amorphous In-Ga-Zn-O (In:Ga:Zn = 3:1:1), O atom (bonded to 2 In and 1 Ga; 3.28 Å from the defect) at an O vacancy with one H 4.0 Å away (charge -1; as H on metal; the missing O was bonded to 2 In and 2 Zn; the metals nearest to the vacant site are Ga at 1.6 Å, In at 1.6 Å, Zn at 2.1 Å, Ga at 3.2 Å and Zn at 3.4 Å); r²SCAN (remark: not checked against measurements; a learned potential made the glass; it may ionize in a larger cell; metals trap two of the electrons, and in HSE06 such forms are almost never as stable as charge +1; without the cell's charged background, about 0.2 eV higher per unit of positive charge; with the core hole its sign may differ); O 1s binding energy shift in the initial-state approximation, relative to the O mean in the pristine film -0.23 eV; initial-state contribution to the O 1s binding energy shift, referenced to the same atom with no defect present -0.20 eV